First-principles data

We ran PBEsol on wurtzite Al₀.₇₅Sc₀.₂₅N with 2.08% Mg and 2.08% Hf on the cation sublattice (zero stress, single Al₃₄Sc₁₂HfMgN₄₈ SQS, homogeneous polarization switching via the nonpolar h-BN-like phase) (remark: the same calculation in r2SCAN+rVV10 missed its lab check; real films switch at far lower fields) and found that its intrinsic coercive field from the maximum slope of the switching path, forward is 12.2 MV/cm and its homogeneous-switching coercive field from the path's steepest slope, backward is 11.4 MV/cm. We ran PBE0-D3(BJ)/SMD//B3LYP-D4 on the aqueous cleavage of the Zr-O bond of Zr(OSiH3)2(OH)-OSiH3 (a cluster model of a silicate of Zr) by OH⁻ (3 further explicit waters, etchant at 1 mol/L, hydrolysis) (remark: this method missed its lab check; the vibrations don't confirm a saddle; includes the metal's uptake of water; the metal may hold too few waters; forms with a further bridge, which can be much lower, were left out) and found that its Gibbs energy of activation Δ‡G from separated reactants (zirconium–oxygen bond cleavage, T = 25 °C) is -3.6 kJ/mol. When the (100) face of cubic beryllium telluride (BeTe) (F4̄3m) (19.8 Å slab with stepped termination, surface cell a = 5.66 Å, b = 5.66 Å, outermost Be site) is calculated with r2SCAN (remark: the clean faces are a reconstruction, which may need heat to form; may depend on the slab's thickness), the q_Bader is 1.53 e and the nearest Be–Te separation is 2.205 angstrom. When the intermediate of the Cd(OH)(H₂O)₂-SH + HBr reaction (CdS cluster model, Cd–S cleavage, in water) (3 further explicit waters, etchant at 1 mol/L, its parts already together, a path on which the metal first binds the new group; at this point: with the bond whole and a new group other than water on the metal) is calculated with B3LYP-D4/C-PCM, the cadmium–sulfur separation along the bond to the leaving group is 2.475 angstrom, the interatomic distance between Cd and Br in the new bond is 2.606 angstrom and the angle between the newly bound group and the leaving group at the reaction center is 139 deg. We ran PBEsol on the band of the antisymmetric C-H stretch of CH3 bonded to three Mo (one mode per cell) at the reacting site before the step Me* → CH2* + H* (earlier: Me is adsorbed alone) on pristine Mo(110) (simulation cell of 1.1 nm²) (remark: not checked against measurements) and found that its infrared intensity I⊥ (per cell, field perpendicular to the surface plane) is 0.0 km/mol. We ran DD-PBE0 on HSE06 geometries on antisite N on the O sublattice complexed with an Al substitutional on Si in sinoite (disilicon dinitride oxide) (charge 0, spin 1, about C1 symmetry, nucleus: N with 3 Si at 1.70 to 1.74 Å, 2.73 Å from the atom with the most spin) and found that its isotropic ¹⁴N hfcc is 3.55 MHz, its ¹⁴N anisotropic hyperfine constant b (A∥ = a + 2b) is 1.79 MHz, its e²Qq/h (¹⁴N) is -1.96 MHz and its ∫(ρ↑ − ρ↓) dV over the atom's Voronoi cell is 0.057 electrons. When the band of the rock of CH2 bonded to two C (mixed with the rock of CH3 bonded to C; one mode per cell) at the reacting site after the step O-H* + Ru(EtCp)2 → O-Ru(EtCp)* + EtCpH on surface-hydroxylated α-Al₂O₃(0001) with bridge-bonded OH at an areal density of 15.3 nm⁻² (simulation cell of 1.4 nm²) is calculated with r²SCAN+rVV10 (remark: the product may have lower forms), the proportion of the band due to the named motion is 46 %. We ran HSE06 on r²SCAN geometries on an In atom (bonded to 6 O; 3.48 Å from the defect) at an O vacancy holding two H (charge 0; as two H on metals; the missing O was bonded to 4 Zn; nearest metals Zn at 1.7 Å, Zn at 2.0 Å, Zn at 2.1 Å, Zn at 2.6 Å and In at 3.1 Å) in amorphous In-Zn-O with In:Zn = 1:5 (remark: such values missed their lab check, which had only other elements; a learned potential made the glass) and found that its ¹¹⁵In quadrupole coupling C_Q (eQV_zz/h) is 123 MHz.